First-principles data

compound; case; method; remark; result
(111)-oriented TiN terminated by a full monolayer of fluorine instead of the next plane of nitrogen; reaction F* + Hf(NMe2)4 → NMe2* + HfF(NMe2)3 (Hf(NMe2)4 = tetrakis(dimethylamido)hafnium), 0.93 nm² cell; optB88-vdW//r²SCAN+rVV10; "r2SCAN+rVV10 missed its lab check on barriers; crowded by its periodic images; the saddle may be that of another motion"; "barrier height measured from the adsorbed state 1.71 eV; ΔE‡ relative to the separated reactants 0.77 eV"
aminated m-HfO₂(001) with 3.8 bridging NH₂/nm² and 3.8 bridging OH/nm²; reaction O-H* + Ru(tmm)(CO)3 → O-Ru(CO)3(tmm·H)* (Ru(tmm)(CO)3 = tricarbonyl(trimethylenemethane)ruthenium), 1.06 nm² cell; r²SCAN+rVV10; "this method missed its lab check on barriers; a lower path may exist; a lower, reacted state exists; crowded by its periodic images; the slab has a lower form"; barrier height measured from the adsorbed state 2.56 eV
Si(100)-2×1:Cl, with a single Cl on every dimer atom; "reaction RuCp2 → Ru(C5H5)* + C5H5* (opening one of the surface's Si-Si bonds; RuCp2 = bis(cyclopentadienyl)ruthenium), 1.18 nm² cell"; HSE06-D3(BJ)//r²SCAN+rVV10; r2SCAN+rVV10 missed its lab check on barriers; "barrier height measured from the adsorbed state 3.66 eV; ΔE‡ relative to the separated reactants 3.08 eV"
β-Si3N4(0001) with 6.0 OH and 6.0 NH per nm², carrying the product of O-H* + RuCpEt(CO)2 → O-Ru(C5H5)(CO)2* + C2H6; reaction Ru(C5H5)(CO)2* + H2 → RuH(CO)2* + CpH, 1.50 nm² cell; rev-vdW-DF2//r²SCAN+rVV10; "not checked against measurements; a lower path may exist; the slab has a lower form"; "barrier height measured from the adsorbed state 2.01 eV; ΔE‡ relative to the separated reactants 1.93 eV"